Calculated properties

We ran PBEsol on rescaled r2SCAN geometries on a freestanding 1.06 nm (110) film of IrAl in Pm3̄m, No. 221 (5 atomic planes, ordered array of 7.9 Cl adatoms per nm² on the upper surface, at 300 K, current flow in the [001] direction) (remark: not checked against measurements; the adsorbed atoms are so close that they probably repel and overlap) and found that its ballistic conductance per width is 9.19 G₀/nm, its ballistic conductance per cross-sectional area is 0.673 ×10¹⁵ S/m², its ratio to the bulk's ballistic conductance per area is 1.97, its ratio to the bulk's conductivity (at the same constant relaxation time) is 1.77 and its ratio to the clean film's ballistic conductance (along the same crystal direction) is 0.839. When V_O near the Al₂O₃/4H-SiC(0001) interface (1.8 Å inside the a-Al₂O₃ layer, measured from interface 2 with the C-face (0001̄) of 4H-SiC, site bonded to 3 Al atoms) is calculated with HSE06 (remark: one site in one model; shallow levels aren't counted; includes a wider rearrangement of the stack; a lower structure may be missing), the stable charge with the Fermi level at the VBM of 4H-SiC is 2 e and the stable charge with the Fermi level at the CBM of 4H-SiC is -2 e. We ran PBE0-D3(BJ) on gaseous SiCl3OCH(CH2N(CH3)2)(CH3) and found that its shortest Si-Cl distance is 2.030 Å and its longest Si-Cl distance is 2.04 Å. When the reaction [CH3O]* + Ru(dmbd)(CO)3 → [CH3O]Ru(dmbd)(CO)2* + CO (Ru(dmbd)(CO)3 = tricarbonyl(2,3-dimethylbutadiene)ruthenium) at a full inhibitor layer of trimethoxy(propyl)silane (bound by Si(nPr)(OMe)3 → SiC5H13O2* + CH3O*; 1.7 per nm²), less one molecule per cell, on pristine (100) surface of TiN (surface cell area 1.78 nm², p = 10 Pa) is calculated with transition-state theory on rev-vdW-DF2//r2SCAN+rVV10 (remark: not checked against measurements; a spectator ligand has slipped on or left its metal; from a constrained structure, not a true saddle; its electronic state is in doubt; the constraint may raise the top; with estimated vibrations), the log10 of the net rate per site in s⁻¹, ignoring competing reactions (150 °C) is -18.4, the log10 of the net rate per site in s⁻¹, ignoring competing reactions (250 °C) is -15.6 and the log10 of the net rate per site in s⁻¹, ignoring competing reactions (350 °C) is -13.6. When a Zn atom (bonded to 3 O; 3.83 Å from the defect) at an O vacancy (charge 0; the missing O was bonded to 4 Zn; nearest metals Zn at 1.6 Å, Zn at 1.7 Å, Zn at 1.7 Å, Zn at 1.9 Å and Zn at 3.7 Å) in amorphous gallium zinc oxide with an atomic Ga:Zn ratio of 1:5 is calculated with LAK on r2SCAN geometries (remark: such values missed their lab check; a learned potential made the glass), the quadrupole coupling C_Q of ⁶⁷Zn is 59.4 MHz. When the aqueous conversion of [Pb(H2PO4)(H2O)4]⁺ (roughly square pyramidal, singlet, ligand bound by 1 phosphoryl O, protonated at phosphoryl O ×2) to [Pb(H2PO4)(H2O)3]⁺ (seesaw, singlet, ligand bound by 1 phosphoryl O, protonated at phosphoryl O ×2) (balanced by liquid water; ligand, in any protonation state: phosphate) is calculated with ωB97M-V/SMD//B3LYP-D4 with no outer waters (remark: not checked against measurements), the standard Gibbs energy change at 25 °C is -5.3 kJ/mol. When the reaction O-GaEt2* + NH3 → O-GaEt(NH2)* + C2H6 (co-reactant's ligand exchange; following O-H* + GaEt3 → O-GaEt2* + C2H6; the grafted Ga is bonded to one O and one OH of the surface) on α-cristobalite SiO₂(101) with 4.9 single Si-OH groups per nm² (1.63 nm² slab cell) is calculated with transition-state theory on ωB97M-V//r2SCAN+rVV10 with a CCSD(T) cluster correction (remark: r2SCAN+rVV10 missed its lab check on barriers), the log10 of the rate of crossing the barrier in s⁻¹ (from the gas at 1 Torr, per free site, 200 °C) is -2.5, the log10 of the rate of crossing the barrier in s⁻¹ (from the gas at 1 Torr, per free site, 300 °C) is -1.7, the log10 of the rate of crossing the barrier in s⁻¹ (from the gas at 1 Torr, per free site, 400 °C) is -1.2, the log10 of the rate constant of crossing the barrier in s⁻¹ (from the adsorbed state, 100 °C) is -5.4, the log10 of the rate constant of crossing the barrier in s⁻¹ (from the adsorbed state, 200 °C) is -1.8 and the log10 of the rate constant of crossing the barrier in s⁻¹ (from the adsorbed state, 300 °C) is 0.6. We ran transition-state theory on HSE06-D3(BJ)//r2SCAN+rVV10 on methoxo(methyl)bis(methylcyclopentadienyl)hafnium adsorbed on Cu₂O(100) with 5.6×10¹⁴ cm⁻² bridging OH (copper native oxide model) (lateral cell area: 1.43 nm²) (remark: not checked against measurements) and found that its Arrhenius activation energy of molecular desorption (250 °C) is 1.23 eV, its log10 of the rate constant of molecular desorption in s⁻¹ (150 °C) is 4.9, its log10 of the rate constant of molecular desorption in s⁻¹ (250 °C) is 7.7, its log10 of the rate constant of molecular desorption in s⁻¹ (350 °C) is 9.6 and its log10 of the rate constant of molecular desorption in s⁻¹ (450 °C) is 10.9. When F occupying the oxygen site in amorphous 2:1:3 In-Ga-Zn oxide (charge -1, as a fluoride ion, with two electrons trapped near it, with F bonded to Zn at 1.92 Å, Zn at 2.03 Å) is calculated with r2SCAN (remark: a learned potential made the glass; in a larger cell the conduction band may take its electrons; the ion has left its site, so it's more like an interstitial near a neutral vacancy), the highest harmonic wavenumber of the defect's atoms, with the host held is 396 cm-1 and the Bader charge of that F is -0.79 e. We ran binary-encounter-Bethe (BEB) theory on Hartree-Fock orbitals with an ωB97M-V threshold on gaseous AlMe2Ph (name: dimethyl(phenyl)aluminium) (remark: not checked against measurements) and found that its total electron-impact ionization cross section at 10 eV is 0.368 Å², its total electron-impact ionization cross section at 12 eV is 1.40 Å², its total electron-impact ionization cross section at 15 eV is 3.51 Å², its total electron-impact ionization cross section at 20 eV is 8.34 Å², its total electron-impact ionization cross section at 30 eV is 15.1 Å² and its total electron-impact ionization cross section at 50 eV is 20.6 Å². We ran HSE06 on Zr on Ge's site in alpha-quartz GeO2 in P3121 (with the pure elements as reservoirs) (remark: a hybrid suits this metal reservoir poorly; not checked against measurements) and found that its formation energy with Fermi level in mid gap is -4.47 eV, its most stable charge with Fermi level in mid gap is 0.00 e, its formation energy with Fermi level at valence band top (charge +2) is -5.91 eV and its formation energy with Fermi level at valence band top (charge 0) is -4.47 eV. When the gas-phase dissociative electron attachment e⁻ + SnMe3(OH) → SnMe2(OH) + CH3⁻ is calculated with PBE0-D3(BJ)//ωB97X-D3(BJ) (remark: not checked against measurements), the thermochemical threshold energy at 0 K is 2.90 eV. We ran r2SCAN+rVV10 on a surface Zn atom (bonded to 3 O, and to N of the adsorbate; 1.6 Å below the adsorbate-free surface's top heavy atom) beside intact adsorbed HNMe2 on bare amorphous InGaZnO4 (coverage 0.86 per nm²) (remark: one small patch, and a learned potential made the glass) and found that its shortest bond length Zn-O is 1.91 Å, its longest bond length Zn-O is 2.04 Å and its bond length Zn-N (to the adsorbate) is 2.04 Å. We ran r2SCAN on H at the coincidence-site-lattice interface Ru(0001)/β-Si₃N₄(0001) (one solute per 1.58 nm² of interface, lattice-matched at 25:3 surface cells with a 30° twist, mismatch strain of 2.6% and 2.6% taken up by Si₃N₄) (remark: this method missed its lab check; an idealized interface, with no sites tried inside the Si3N4; may not be fully relaxed; includes a transfer of charge that parted faces wouldn't have) and found that its Rice-Wang change in the work of separation per solute atom (negative if embrittling) (solute on the Si3N4 fracture surface) is -0.64 eV and its change in the work of separation per area (solute on the Si3N4 fracture surface) is -0.06 J/m². When gaseous BCl2(PH3) (name: dichloro(phosphine)boron) is calculated with B2GP-PLYP-D3(BJ)//ωB97X-D3(BJ) (remark: not checked against measurements; an electronic state is unsure), the anion vertical detachment energy is 3.23 eV. We ran RPBE-D3//r2SCAN+rVV10 on adsorbed SiF₄ on clean InP(110) (intact molecule, surface coverage 0.68 nm^-2) (remark: the same calculation in r2SCAN+rVV10 missed its lab check) and found that its adsorption energy (negative if bound) is -0.28 eV. We ran r2SCAN+rVV10//rev-vdW-DF2 on SiF₃I(a) → SiF₃(a) + I(a) on the Si-terminated (101̄2) face of NbSi₂ (remark: the same calculation in rev-vdW-DF2 missed its lab check) and found that its activation barrier from the adsorbed reactant is 0.17 eV and its energy of the transition state relative to the gas-phase reactant is -0.19 eV. We ran PBE0-D3(BJ)//ωB97X-D3(BJ) on gaseous GeBrI2 (name: bromodiiodogermyl radical) (remark: not checked against measurements) and found that its vertical ionization energy is 8.47 eV, its adiabatic ionization energy is 7.78 eV and its adiabatic electron affinity is 3.69 eV. We ran r2SCAN on the single Shockley stacking fault (1SSF) (3,1) on the (0001) plane of silicon carbide in P6₃mc, No. 186 (4H stacking, Zhdanov indices ordered towards the Si-face side) and found that its fault energy is 15.0 mJ/m². When AuCu3-type LuPt₃ (r2SCAN-relaxed structure) is calculated with r2SCAN with spin–orbit coupling + Boltzmann transport with a constant mean free path (remark: the same calculation in r2SCAN missed its lab check), the apparent carrier density from the size of the mean Hall coefficient at 295 K is 2.28 ×10²² cm⁻³ and the Hall mobility at 295 K per nm of mean free path is 2.45 cm²/(V s). We ran r2SCAN on HSE06 geometries on Ga on Hf's site in HfZrO4 in Pc (polar orthorhombic phase, Hf and Zr in alternate (001) planes, charge +1, spin 1, about C1 symmetry, nucleus: Zr with 7 O at 2.02 to 2.35 Å, 2.35 Å from the atom with the most spin) (remark: a lower, rearranged state exists) and found that its quadrupole coupling eQVzz/h of ⁹¹Zr is -40.7 MHz and its net spin on the atom (in its Voronoi cell) is -0.011 electrons. We ran r2SCAN on substitutional Si on the Ta sublattice paired with a single Ta vacancy in tantalum disilicide in P6₂22, No. 180 (remark: this method missed its lab check on diffusion in compounds) and found that its effective formation energy (stoichiometric crystal at 300 °C) is 5.05 eV. When gaseous SiH2Cl2 (name: dichlorosilane (DCS)) is calculated with PBE0-D3(BJ)//ωB97X-D3(BJ) (remark: this method's mean absolute error is over its lab check's limit), the adiabatic electron affinity is 0.41 eV. We ran RPBE//rev-vdW-DF2 on the reaction CH2C* → CHC* + H* on Mo(321) and found that its activation barrier from the adsorbed reactant is 0.49 eV.